Crystal	Symmetry	Case	Theory	E(ε) − E(0) [meV per atom]	Half-trace of the in-plane stress tensor (compression negative) [GPa]
Cu2CdSiSe4	I-4	+2.4% isotropic strain within the (001) plane	PET-OMAD-S (machine-learned potential)	4.961	1.461